Simulation summary

formula & system & method & solution energy of Pt on the Nb site [eV] & heat of solution of platinum on the niobium sublattice at the solubility limit [eV] & change in supercell volume on replacing one niobium atom with platinum [Å3] & Pt_Nb–vacancy binding energy [eV] \\
\hline
β-diniobium nitride & isolated Pt solute atom & r2SCAN meta-GGA & 1.92 & 2.86 & 1.5 & 1.60 \\